Calculated properties

Within DFT (r2SCAN), the (010) facet of CuBSSe (space group Cc, no. 9) (3.6 Å slab) is found to have a calculated band gap of 1.92 eV.
A (100) film of SrPdAl3 (about 13 Å thick, with Mg for the outermost Al) was studied in hybrid DFT (HSE06), where its calculated band gap equals 0.00 eV.
The (10-10) facet of TaNi3 (space group P63/mmc, no. 194) (8.8 Å slab) was studied in hybrid DFT (HSE06), where its calculated band gap equals 0.00 eV.
The (0001) facet of Ni3Ge2 (space group R-3m, no. 166) (6.1 Å slab) was studied in r2SCAN+rVV10, where its calculated band gap equals 0.00 eV.
Within PBEsol+DMFT, the (10-10) surface of CaIr2RhAl4 (space group R-3m) (4.9 Å film) is found to have a calculated band gap of 0.00 eV.
Within DFT-PBEsol, the (110) facet of Ca2La3Ir2 (space group C2/m, no. 12) (11.2 Å slab) is found to have a calculated band gap of 0.00 eV.
The (0001) facet of PdAu12In6 (space group R-3, no. 148) (8.0 Å slab) was studied in optB86b-vdW, where its calculated band gap equals 0.00 eV.
NbMo2Al12 (space group Cm) was studied in DFT (r2SCAN), where its calculated band gap equals 0.00 eV.
Ba2TiSnS6 (space group P4mm) was studied in HSEsol, where its calculated band gap equals 0.54 eV.
Within hybrid DFT (HSE06), CdHgTe2 (space group Pnma, no. 62) is found to have a calculated band gap of 1.03 eV.
ZrTi3N4 (space group I4/mmm, no. 139) was studied in r2SCAN+rVV10, where its calculated band gap equals 0.00 eV.
The (100) facet of W7Mo5 (space group C2/m, no. 12) (20.0 Å slab) was studied in hybrid DFT (HSE06), where its calculated band gap equals 0.00 eV.